DFT results

PBEsol run on Pt1 Rh1 Ru2 (No. 156), under uniaxial strain of -2.4% in the [1-100] direction finished: unit-cell parameter a = 2.660 Å, lattice constant c = 17.57 Å, D_calc = 15.19 g cm⁻³, mean nearest-neighbor separation = 2.624 Å, minimum first-shell coordination distance d_min of Ru = 2.584 Å, maximum distance from Ru to its first-shell neighbors = 2.744 Å
PBEsol run on Al2 O6 Sr1 Ti1 (No. 121) finished: conduction-band effective mass = 1.32 m0
SCAN run on C1 Ge3 Si3 Sn1 (No. 6), under biaxial strain of +3% in the (001) plane finished: average DOS within approximately ±0.2 eV of the Fermi level = 0.114 states/eV per atom
PBE+D3(BJ) run on InGaS2 (R3m) (remark: without LO-TO splitting) finished: maximum zone-center phonon frequency (no LO-TO splitting) = 323 1/cm
PBEsol run on BiSbSe4 (P-6m2) finished: average DOS within approximately ±0.2 eV of the Fermi level = 0.627 states/eV per atom
SevenNet-l3i5 (machine-learned potential) run on As1 Ba1 Y1 (No. 139) finished: volume per atom = 29 Å³ per atom
PBE run on Al1 Be4 Cr1 (No. 164) finished: volume per atom = 9 Å³ per atom
SevenNet-0 (machine-learned potential) run on Al2 Ga1 In1 O6 (No. 8), -3% [100] uniaxial strain, lateral dimensions fixed finished: E_strained − E_unstrained = 5.510 meV atom⁻¹, uniaxial normal stress (compression negative) = -5.263 GPa